{"formula": "stannite Cu2CdSiTe4", "xc": "TASK", "hole eff. mass (directional harmonic avg.) [m0]": 0.258}
{"formula": "ordered Cs0.5Na0.5Br", "sg": "P4/nmm, tetragonal", "xc": "PBEsol", "hole eff. mass (directional harmonic avg.) [m0]": 1.244}
{"formula": "BaIn2B2O7", "sg": "Cmcm, orthorhombic", "xc": "LDA", "hole eff. mass (directional harmonic avg.) [m0]": 1.944}
{"formula": "4H-GeC", "case": "-1.5% uniaxial deformation along [0001]", "xc": "LMBJ", "hole eff. mass (directional harmonic avg.) [m0]": 0.444}
{"formula": "Al2Te3", "sg": "I41md, tetragonal", "xc": "BLYP", "hole eff. mass (directional harmonic avg.) [m0]": 0.443}
{"formula": "ZnSe", "sg": "R3m, rhombohedral", "xc": "N12", "hole eff. mass (directional harmonic avg.) [m0]": 0.265, "experimental value": "ZnSe (zincblende, F-43m): hole mass 0.6 m_e"}
{"formula": "C2H6Hg2O6Se2", "sg": "C2/c, monoclinic", "case": "under 6 GPa", "xc": "rVV10", "hole eff. mass (directional harmonic avg.) [m0]": 1.559}
{"formula": "GeH3F2NOS", "sg": "P-1", "case": "at 0.5 GPa", "xc": "rVV10", "remark": "doubtful", "hole eff. mass (directional harmonic avg.) [m0]": 4.426}
{"formula": "InAl2P3", "sg": "C2/m, monoclinic", "xc": "SCAN", "remark": "doubtful", "hole eff. mass (directional harmonic avg.) [m0]": 0.360}
{"formula": "Cs2Rb2AuBr2Cl", "sg": "P2/m", "xc": "HSE06", "remark": "doubtful", "hole eff. mass (directional harmonic avg.) [m0]": 2.178}
{"formula": "SrGa2O4", "sg": "Pnma, orthorhombic", "xc": "r2SCAN", "remark": "doubtful", "hole eff. mass (directional harmonic avg.) [m0]": 1.441}
{"formula": "KSbCl4", "sg": "C2/m, monoclinic", "xc": "r2SCAN+D3(BJ)", "hole eff. mass (directional harmonic avg.) [m0]": 1.456, "Hill shear modulus [GPa]": 9.01, "Hill-averaged Young's modulus [GPa]": 22.92, "Poisson's ratio ν_H in the Hill approximation": 0.271}